First-principles data

| formula | symmetry | system | method | computed band gap [eV] |
|---|---|---|---|---|
| Si2N2O | Cmc21 | -3% biaxial strain in the (010) plane | DFT-LDA | 5.6 |